* Cu2Sb-type MnAlGe in P4/nmm, +1% uniaxial strain along [100], other dimensions held: rev-vdW-DF2+SOC net spin moment 0.58 μB per atom; vs measured: unstrained MnAlGe (Cu2Sb type, P4/nmm): saturation moment per atom = 0.567 μB (spontaneous moment)
* MnCo7 in Fm-3m, at a pressure of 3 GPa: OFR2 net spin moment 1.70 μB per atom
* VPd5Te in P4/mmm: OFR2 net spin moment 0.00 μB per atom
* Mn3FeB3C in Pm, +0.8% (001) biaxial strain: HISS net spin moment 1.39 μB per atom
* MnFe2Pt2Pd5 in P4mm: r2SCAN+rVV10 net spin moment 1.24 μB per atom
* Ti8CoZn3 in P4/mmm, strained +3% in shear between [110] and [001]: DFT (PBEsol) net spin moment 0.02 μB per atom
* UGeSe in I4/mmm: mBEEF net spin moment 0.71 μB per atom
* CuSnO2 in C2/m, -1.5% (010) biaxial strain: HSE12 net spin moment 0.00 μB per atom